compound; system; functional; remark; EB(Ir 4f7/2) (EF = 0, calibrated to one experimental line) [eV]; iridium 4f7/2 core-electron binding energy shift (ΔCEBE) from the same level in the substrate [eV]; initial-state contribution to the Ir 4f7/2 core-level shift relative to the substrate peak [eV]; Ir 4f7/2 final-state shift vs. the substrate line [eV]
pristine iridium (111) substrate; "surface Ir atom (bonded to 9 Ir, and to Nb of the adsorbate; level with the adsorbate-free surface's top heavy atom) beside intact adsorbed NbCl5, surface coverage 0.98 nm⁻²"; r2SCAN ΔSCF on r2SCAN+rVV10 geometries; its lab check passed, but had no case like this; 60.52; -0.28; -0.48; 0.20